Simulation summary

formula & symmetry & functional & result \\
\hline
Al4 Co4 Y3 & I-43m, #217 & DFT-r2SCAN & Y 4d orbital occupancy per atom 2.2; occupied Y 4d band center relative to the Fermi level -2.13 eV; Co 3d orbital occupancy per atom 8.0; occupied Co 3d band center relative to the Fermi level -1.72 eV; Al 3p orbital occupancy per atom 2.3; occupied Al 3p band center relative to the Fermi level -2.41 eV \\
C4H12GaNO & P2_1/c, #14 & r2SCAN+rVV10 & N 2p orbital occupancy per atom 2.9; occupied N 2p band center relative to the valence band maximum -5.45 eV; H 1s orbital occupancy per atom 0.7; occupied H 1s band center relative to the valence band maximum -5.62 eV; Ga 4s orbital occupancy per atom 0.8; occupied Ga 4s band center relative to the valence band maximum -5.76 eV \\
AgAuBi & P4/nmm & DFT-r2SCAN & Ag 4d orbital occupancy per atom 9.9; occupied Ag 4d band center relative to the Fermi level -4.80 eV; Au 5d orbital occupancy per atom 9.7; occupied Au 5d band center relative to the Fermi level -4.65 eV; Bi 6s orbital occupancy per atom 1.9; occupied Bi 6s band center relative to the Fermi level -11.06 eV \\
Bi1 Hg2 Rb2 & Immm, #71 & r2SCAN+rVV10 & Bi 6p orbital occupancy per atom 4.4; occupied Bi 6p band center relative to the Fermi level -1.72 eV \\
Co3 O14 P4 & P-1, #2 & r2SCAN+U & Co 3d orbital occupancy per atom 6.9; occupied Co 3d band center relative to the valence band maximum -4.35 eV; P 3p orbital occupancy per atom 1.1; occupied P 3p band center relative to the valence band maximum -6.01 eV; O 2p orbital occupancy per atom 5.0; occupied O 2p band center relative to the valence band maximum -3.65 eV \\
Au1 Hf2 Pd6 & C2/m, #12 & DFT-r2SCAN & Hf 5d orbital occupancy per atom 2.8; occupied Hf 5d band center relative to the Fermi level -3.15 eV; Pd 4d orbital occupancy per atom 9.3; occupied Pd 4d band center relative to the Fermi level -3.15 eV; Au 5d orbital occupancy per atom 9.6; occupied Au 5d band center relative to the Fermi level -5.24 eV \\
As2 Ce1 Pd2 & I4/mmm, #139 & DFT-r2SCAN & As 4s orbital occupancy per atom 1.6; occupied As 4s band center relative to the Fermi level -11.94 eV; As 4p orbital occupancy per atom 3.5; occupied As 4p band center relative to the Fermi level -4.30 eV \\
MoFe4Pt5 & P4/mmm & DFT-r2SCAN & Mo 4d orbital occupancy per atom 5.2; occupied Mo 4d band center relative to the Fermi level -3.03 eV; Fe 3d orbital occupancy per atom 6.5; occupied Fe 3d band center relative to the Fermi level -3.30 eV; Pt 5d orbital occupancy per atom 9.0; occupied Pt 5d band center relative to the Fermi level -3.96 eV \\
Cr1 O4 Rb1 Sn1 & Pm, #6 & r2SCAN+U & Sn 5p orbital occupancy per atom 0.9; occupied Sn 5p band center relative to the valence band maximum -4.24 eV; O 2p orbital occupancy per atom 5.1; occupied O 2p band center relative to the valence band maximum -2.75 eV \\
KIn2PaCl8 & P2/m & r2SCAN+rVV10 & Pa 5f orbital occupancy per atom 1.6; occupied Pa 5f band center relative to the valence band maximum -3.03 eV; Cl 3p orbital occupancy per atom 5.3; occupied Cl 3p band center relative to the valence band maximum -3.12 eV \\
Cl3 Cu1 H2 O2 Pb2 & I4_1/acd, #142 & r2SCAN+rVV10 & Pb 6s orbital occupancy per atom 1.9; occupied Pb 6s band center relative to the valence band maximum -6.97 eV; Pb 6p orbital occupancy per atom 1.0; occupied Pb 6p band center relative to the valence band maximum -4.33 eV; Cu 3d orbital occupancy per atom 9.8; occupied Cu 3d band center relative to the valence band maximum -0.79 eV \\
Cs1 F6 H1 Ir1 & P1, #1 & DFT-r2SCAN & F 2p orbital occupancy per atom 5.6; occupied F 2p band center relative to the valence band maximum -4.75 eV \\
Hf1 Ir1 Rh1 Zr1 & F-43m, #216 & DFT-r2SCAN & Ir 5d orbital occupancy per atom 7.9; occupied Ir 5d band center relative to the Fermi level -3.73 eV \\
Ba2 In1 Ir2 & Immm, #71 & DFT-r2SCAN & Ba 5p orbital occupancy per atom 5.9; occupied Ba 5p band center relative to the Fermi level -13.58 eV; Ir 5d orbital occupancy per atom 8.4; occupied Ir 5d band center relative to the Fermi level -2.07 eV; In 5s orbital occupancy per atom 1.5; occupied In 5s band center relative to the Fermi level -5.75 eV \\
Al3 La2 Mg1 Pt2 & Cm, #8 & DFT-r2SCAN & Al 3p orbital occupancy per atom 2.2; occupied Al 3p band center relative to the Fermi level -2.71 eV \\
Cu5 Pt6 Rh1 & Immm, #71 & DFT-r2SCAN & Rh 4d orbital occupancy per atom 8.2; occupied Rh 4d band center relative to the Fermi level -2.72 eV; Pt 5d orbital occupancy per atom 9.1; occupied Pt 5d band center relative to the Fermi level -3.28 eV; Cu 3d orbital occupancy per atom 9.7; occupied Cu 3d band center relative to the Fermi level -2.47 eV \\
Dy3 Ga1 O6 & Cmc2_1, #36 & DFT-r2SCAN & Dy 5d orbital occupancy per atom 1.2; occupied Dy 5d band center relative to the valence band maximum -2.33 eV; Ga 4s orbital occupancy per atom 0.5; occupied Ga 4s band center relative to the valence band maximum -5.17 eV; Ga 4p orbital occupancy per atom 0.8; occupied Ga 4p band center relative to the valence band maximum -3.06 eV \\
Au4 Ge3 In1 La2 & P-4m2, #115 & DFT-r2SCAN & Ge 4p orbital occupancy per atom 3.0; occupied Ge 4p band center relative to the Fermi level -3.42 eV \\
Dy1 Ge1 Rh1 & Pnma, #62 & DFT-r2SCAN & Dy 5d orbital occupancy per atom 2.1; occupied Dy 5d band center relative to the Fermi level -2.59 eV; Rh 4d orbital occupancy per atom 8.3; occupied Rh 4d band center relative to the Fermi level -2.72 eV; Ge 4s orbital occupancy per atom 1.3; occupied Ge 4s band center relative to the Fermi level -9.22 eV \\
Ga6 Ir4 La1 & P-6m2, #187 & DFT-r2SCAN & La 5d orbital occupancy per atom 2.1; occupied La 5d band center relative to the Fermi level -2.84 eV; La 4f orbital occupancy per atom 0.2; occupied La 4f band center relative to the Fermi level -1.70 eV; Ir 5d orbital occupancy per atom 8.1; occupied Ir 5d band center relative to the Fermi level -2.73 eV \\
Bi1 Cu1 O2 & R-3m, #166 & DFT-r2SCAN & Bi 6s orbital occupancy per atom 1.8; occupied Bi 6s band center relative to the valence band maximum -9.45 eV; Bi 6p orbital occupancy per atom 1.3; occupied Bi 6p band center relative to the valence band maximum -4.91 eV; Cu 3d orbital occupancy per atom 9.6; occupied Cu 3d band center relative to the valence band maximum -1.45 eV \\
Au1 Cd1 Rb1 S2 & Pcca, #54 & r2SCAN+rVV10 & Rb 4p orbital occupancy per atom 6.0; occupied Rb 4p band center relative to the valence band maximum -10.77 eV; Cd 4d orbital occupancy per atom 10; occupied Cd 4d band center relative to the valence band maximum -8.05 eV; Au 5d orbital occupancy per atom 9.6; occupied Au 5d band center relative to the valence band maximum -3.29 eV \\
Tl5US5 & C2/m & r2SCAN+rVV10 & Tl 6s orbital occupancy per atom 1.8; occupied Tl 6s band center relative to the valence band maximum -4.29 eV; Tl 6p orbital occupancy per atom 1.0; U 6d orbital occupancy per atom 2.6; U 5f orbital occupancy per atom 2.8; occupied U 5f band center relative to the valence band maximum -0.72 eV \\
Au1 Ca1 Ge2 Pt1 & P4/nmm, #129 & DFT-r2SCAN & Pt 5d orbital occupancy per atom 9.0; occupied Pt 5d band center relative to the Fermi level -4.16 eV; Au 5d orbital occupancy per atom 9.6; occupied Au 5d band center relative to the Fermi level -5.04 eV; Ge 4s orbital occupancy per atom 1.6; occupied Ge 4s band center relative to the Fermi level -9.00 eV \\